DFT results

| Crystal | Symmetry | Theory | Remark | Magnetic moment [μB/atom] |
|---|---|---|---|---|
| KCa3CeV3O13 | P-1 | r2SCAN+U | - | 0.0 |
| CaTe3 | P4/mmm | r2SCAN+rVV10 | - | 0.0 |
| MnFeCo₂Si₆ | Immm, no. 71 | r2SCAN | - | 0.0 |
| IrSn2 | Cmce | r2SCAN | - | 0.0 |
| WCoP | Pnma, no. 62 | r2SCAN | - | 0.0 |
| ordered K₁.₂Li₀.₈BaMgH₆ | R3̄m, no. 166 | r2SCAN | - | 0.0 |
| CaCdSe₂ | R3̄m, no. 166 | r2SCAN+rVV10 | - | 0.0 |
| Sr₂FeAlO₅ | Ima2, no. 46 | r2SCAN+U | - | 0.0 |
| SrGeN2 | P212121 | PBEsol | - | 0.0 |
| Ti₄TaO₂ | P6₃/mmc, no. 194 | r2SCAN | - | 0.0 |
| BaZn(PO₄)F | P2₁/c, no. 14 | PBEsol | - | 0.0 |
| AgPbRu₂O₇ | Imma, no. 74 | r2SCAN | - | 0.0 |
| Ga₃Mo₂S₇ | P6̄, no. 174 | r2SCAN | - | 0.0 |
| Ra3SiO5 | I4/mcm | r2SCAN | - | 0.0 |
| Ba₂Ir₂Al | C2/c, no. 15 | r2SCAN | - | 0.0 |
| Ni₁₆MoSi₇O₃₂ | P4̄3m, no. 215 | r2SCAN+U | - | 0.0 |
| TlBa₆Lu₂Ta₃O₁₈ | C2/m, no. 12 | r2SCAN | - | 0.0 |
| In₄S₃ | Pnnm, no. 58 | r2SCAN | - | 0.0 |
| NiSc7S6 | R-3 | r2SCAN | - | 0.0 |
| Dy₃CdO₂(BH₄)₂Br₄F | P3, no. 143 | r2SCAN | 4f moments left out | 0.0 |
| AgGeF₅ | C2/c, no. 15 | r2SCAN | - | 0.0 |
| Fe₇Rh₂Ga | P4/mmm, no. 123 | r2SCAN | - | 2.0 |
| lead hafnium oxide | Pnma, no. 62 | PBEsol | - | 0.0 |
| Fe3Pd4 | C2/m | r2SCAN | - | 1.5 |
| GaGe2As | Pmn21 | r2SCAN | - | 0.0 |
| CsB₄O₆ | Pbam, no. 55 | r2SCAN | - | 0.0 |
| TiFeCo | Imma, no. 74 | r2SCAN | - | 0.9 |
| Ca₁₂HgPb₃Sn₄As₆Se₁₀ | P3̄m1, no. 164 | r2SCAN+rVV10 | - | 0.0 |
| kagome-staircase nickel orthovanadate | - | HSE06 | the magnetic order is undecided | 0.2 |
| KAl11O17 | P63/mmc | r2SCAN | - | 0.0 |
| Sc₄Cu₃Ag | Im3̄m, no. 229 | r2SCAN | - | 0.0 |
| tetraaluminium tricarbide | R3̄c, no. 167 | r2SCAN | - | 0.0 |